First-principles data

crystal	space group	method	remark	highest phonon wavenumber at q = 0 (without LO–TO splitting) [cm⁻¹]
Zr2FeSi3	P63/mmc	PBEsol	without LO-TO splitting	436